First-principles data

CrB-type NbB (010) surface | DFT (r2SCAN) | adsorption energy of whole NH3 in r2SCAN: -1.16 eV